{"formula": "unmodified niobium (110)", "case": "ordered monolayer of the thiol C6H6S (R-SH → RS* + ½ H2, R = phenyl), 3.72 molecules per nm², 2 per cell", "xc": "rev-vdW-DF2", "remark": "this kind of calculation missed its lab check; such changes were mostly too negative; a ring has leant over, and binds through its carbons", "work-function modification Δϕ due to the coating [eV]": -1.60}
{"formula": "bare Ni(111)", "case": "ordered monolayer of the alkyne C12H5F17 (R-C≡CH → RCC* + ½ H2, R = 1H,1H,2H,2H-perfluorodecyl), 2.4 molecules per nm², 1 per cell", "xc": "optB88-vdW on rev-vdW-DF2 geometries", "remark": "this kind of calculation missed its lab check; such changes were mostly too negative; noisy by about 0.05 eV", "work-function modification Δϕ due to the coating [eV]": -0.79}
{"formula": "clean β-Ga2O3(010)", "case": "ordered monolayer of the carboxylic acid C9H18O2 (R-COOH → RCOO* + H*, R = octyl, H* on a surface anion), 2.91 molecules per nm², 2 per cell", "xc": "r²SCAN+rVV10 on rev-vdW-DF2 geometries", "remark": "this kind of calculation missed its lab check; such changes were mostly too negative", "ΔΦ (vacuum level shift, no band bending) [eV]": -1.55}
{"formula": "unmodified tantalum (110)", "case": "ordered monolayer of the carboxylic acid C8H8O2 (R-COOH → RCOO* + ½ H2, R = benzyl), 4.35 molecules per nm², 2 per cell", "xc": "optB88-vdW on rev-vdW-DF2 geometries", "remark": "this kind of calculation missed its lab check; such changes were mostly too negative; noisy by about 0.05 eV; a carboxylate has bent over, and binds through its carbon too", "work-function modification Δϕ due to the coating [eV]": -1.32}
{"formula": "bare rutile TiO2(110)", "case": "ordered monolayer of the sulfonic acid C18H38O3S (R-SO3H → RSO3* + H*, R = octadecyl, H* on a surface anion), 3.49 molecules per nm², 2 per cell", "xc": "optB88-vdW on rev-vdW-DF2 geometries", "remark": "this kind of calculation missed its lab check; sensitive to the slab's thickness; such changes were mostly too negative", "ΔΦ (vacuum level shift, no band bending) [eV]": -0.69}
{"formula": "bare Cu(100)", "case": "ordered monolayer of the carboxylic acid C13H23F3O2 (R-COOH → RCOO* + ½ H2, R = 12,12,12-trifluorododecyl), 4.51 molecules per nm², 2 per cell", "xc": "BEEF-vdW on rev-vdW-DF2 geometries", "remark": "this kind of calculation missed its lab check; such changes were mostly too negative", "work-function modification Δϕ due to the coating [eV]": 0.78}
{"formula": "bare rutile SnO2(110)", "case": "ordered monolayer of the carboxylic acid C7H6O2 (R-COOH → RCOO* + H*, R = phenyl, H* on a surface anion), 4.66 molecules per nm², 2 per cell", "xc": "BEEF-vdW on rev-vdW-DF2 geometries", "remark": "this kind of calculation missed its lab check; sensitive to the slab's thickness; such changes were mostly too negative", "ΔΦ (vacuum level shift, no band bending) [eV]": -1.87}
{"formula": "unmodified rhodium (111)", "case": "ordered monolayer of the phosphonic acid C8H19O3P (R-PO(OH)2 → RPO3* + H2, R = octyl), 4.02 molecules per nm², 1 per cell", "xc": "r²SCAN+rVV10 on rev-vdW-DF2 geometries", "remark": "this kind of calculation missed its lab check; such changes were mostly too negative", "work-function modification Δϕ due to the coating [eV]": -0.87}
{"formula": "hydroxylated α-Al2O3(0001) (15.3 bridging OH/nm²)", "case": "ordered monolayer of the aminosilane C15H36N2Si (O-H* + R-SiMe2(NMe2) → O-SiMe2R* + HNMe2, R = 11-aminoundecyl), 2.56 molecules per nm², 2 per cell", "xc": "optB88-vdW on rev-vdW-DF2 geometries", "remark": "this kind of calculation missed its lab check; such changes were mostly too negative", "ΔΦ (vacuum level shift, no band bending) [eV]": 0.50}
{"formula": "clean hexagonal La2O3(0001)", "case": "ordered monolayer of the sulfonic acid C18H38O3S (R-SO3H → RSO3* + H*, R = octadecyl, H* on a surface anion), 2.99 molecules per nm², 2 per cell", "xc": "BEEF-vdW on rev-vdW-DF2 geometries", "remark": "this kind of calculation missed its lab check; such changes were mostly too negative; includes a rearrangement of the surface", "ΔΦ (vacuum level shift, no band bending) [eV]": -0.78}
{"formula": "unmodified iridium (111)", "case": "ordered monolayer of the phosphonic acid C11H25O3P (R-PO(OH)2 → RPO3H* + ½ H2, R = undecyl), 3.93 molecules per nm², 1 per cell", "xc": "rev-vdW-DF2", "remark": "this kind of calculation missed its lab check; such changes were mostly too negative", "work-function modification Δϕ due to the coating [eV]": -2.05}
{"formula": "bare Cu2O(111)", "case": "ordered monolayer of the carboxylic acid C12H25NO2 (R-COOH → RCOO* + H*, R = 11-aminoundecyl, H* on a surface anion), 3.23 molecules per nm², 1 per cell", "xc": "BEEF-vdW on rev-vdW-DF2 geometries", "remark": "this kind of calculation missed its lab check; such changes were mostly too negative; a non-stoichiometric surface may be more stable; protons moved, so the layer isn't quite the equation's product; includes a rearrangement of the surface", "ΔΦ (vacuum level shift, no band bending) [eV]": -2.05}